HSE06 run on Be3CoSe4 (space group #215), temperature: 300 (remark: without scattering by spins) finished: lattice thermal conductivity in its best direction at 300 K by the Boltzmann equation in HSE06 = 39.36 W/(m K), mean lattice thermal conductivity with one isotope of each element at 300 K by the Boltzmann equation in HSE06 = 46.23 W/(m K), lattice thermal conductivity along a at 300 K by the Boltzmann equation in HSE06 = 39.36 W/(m K), lattice thermal conductivity along b at 300 K by the Boltzmann equation in HSE06 = 39.36 W/(m K), lattice thermal conductivity along c at 300 K by the Boltzmann equation in HSE06 = 39.36 W/(m K)